Computed values

hydrogen-passivated Ge(100)-2×1 surface with one hydrogen atom on each dimer atom, etch step (*Ge)2(*GeH)Ge• + CCl4(g) → (*Ge)2(*GeH)GeCl + CCl3(g) (the dangling bond taking Cl from CCl4), supercell cross-section 1.28 nm² / r²SCAN+rVV10 / Ge-Cl distance at the transition state (a bond that the reaction forms): 2.75 Å / Cl-C distance at the transition state (a bond that the reaction breaks): 1.91 Å